Computed values

Q: What does ωB97X-D3(BJ) give for gaseous CrOCl (name: chlorooxochromium)?
A: The zero-point energy is 0.099 eV.

Task: estimate the optB88-vdW//rev-vdW-DF2 result for the elementary step SiH₂OCH(CH₂N(CH₃)₂)(CH₃)* → SiHOCH(CH₂N(CH₃)₂)(CH₃)* + H* on the nickel-terminated (100) surface of δ-Ni₂Si (lattice parameters b < a < c) (remark: not checked against measurements).
Answer: reaction energy (each species adsorbed separately) 0.32 eV